Calculations on a Zn atom (bonded to 4 O; 3.79 Å from the defect) at interstitial H (charge -1; as a hydroxyl; nearest metals Ga at 2.4 Å, Zn at 2.4 Å, Zn at 2.8 Å, Zn at 3.0 Å and Zn at 3.1 Å) in amorphous Ga-Zn-O with Ga:Zn = 1:5 with r²SCAN (remark: not checked against measurements; a learned potential made the glass; metals trap two of the electrons, and in HSE06 such forms are almost never as stable as charge +1; includes a lasting rearrangement of the glass; without the cell's charged background, about 0.2 eV higher per unit of positive charge; with the core hole its sign may differ) yield an initial-state Zn 1s core-level binding energy shift relative to the Zn average in the defect-free film of -0.16 eV and an initial-state ΔBE(Zn 1s) vs. the same atom without the defect of -0.35 eV.